Calculated properties

crystal	space group	functional	result
MgGe₂S₂Se	Immm	LDA	hole mass (harmonic mean over directions) 0.127 m_e
CuAgIn	Cc	MS0	formation energy -0.01 eV per atom